According to hybrid DFT (HSE06), a Pd atom occupying a Si lattice site (PdSi) in monoclinic strontium orthosilicate (1/4 substitution) has a mean distance from the doped site to its 4 nearest neighbours of 1.937 Å and a change in volume per atom of 3.322 %.

At the DFT (r2SCAN) level, a Sn atom occupying a vanadium lattice site (Sn_V) in BaRuV2O8 (space group P-3m1) (1/6 substitution) shows a mean distance from the doped site to its 4 nearest neighbours of 1.952 Å and a change in volume per atom of -4.624 %.

At the DFT (r2SCAN) level, a Cl atom occupying a Se lattice site (ClSe) (site 2 of 2) in ordered Rb0.5K0.5LiSe (space group P4mm) (1/8 substitution) (remark: doubtful) shows a mean distance from the doped site to its 4 nearest neighbours of 2.603 Å.

At the DFT (r2SCAN) level, Bi substituting for S (4-fold site) in AgAlS2 (space group P3m1) (12.5% Bi) shows a mean distance from the doped site to its 4 nearest neighbours of 2.774 Å and a change in volume per atom of 9.529 %.

According to DFT-PBEsol, Fe substituting for Nb in fergusonite LaNbO4 (space group C2/c) (1 in 4) has a mean distance from the doped site to its 4 nearest neighbours of 1.731 Å.

According to DFT-PBEsol, an O atom occupying a N lattice site (ON) (site 1 of 3) in InAl5N3P3 (space group P3m1) (1/12 substitution) (remark: doubtful: the cells may differ in a second way, such as a distortion that only some of them made, so their differences needn't come from the stated change) has a mean distance from the doped site to its 4 nearest neighbours of 2.043 Å.

According to DFT (r2SCAN), a Ga atom occupying a Te lattice site (GaTe) in γ-tellurium dioxide (1/8 substitution) has a mean distance from the doped site to its 4 nearest neighbours of 1.855 Å and a change in volume per atom of -0.927 %.

According to DFT (r2SCAN), an In atom occupying a Sb lattice site (InSb) in SrRu4Sb12 (space group Im-3) (1/24 substitution) (remark: doubtful: a label or description may not fit the structure that was computed) has a mean distance from the doped site to its 4 nearest neighbours of 2.942 Å.